First-principles data

At the optB88-vdW//rev-vdW-DF2 level, MoO2Cl(a) → MoO2(a) + Cl(a) on the Mo(110) facet (remark: this method puts whole depositions too far uphill) shows a ΔrE for separately adsorbed species of -0.46 eV.

At the rev-vdW-DF2 level, the elementary step Ru(cyclo[CCHCHCHCHCH])(CHD)* → Ru(CHD)* + cyclo[CCHCHCHCHCH]* over Ru(0001) (chd: 1,3-cyclohexadiene) (remark: this method puts whole depositions too far uphill) shows a ΔrE for separately adsorbed species of 0.24 eV.